Calculated properties

| Formula | Symmetry | Case | Theory | Valence band maximum below the vacuum level [eV] |
|---|---|---|---|---|
| α-Li$_2$O (111) | - | film 5.3 angstroms in thickness | PBE+D3 | 4.10 |
| Na2Li2TeSe | R3m | (11-20) surface, 9.4 Å film | r2SCAN+D3(BJ) | 4.64 |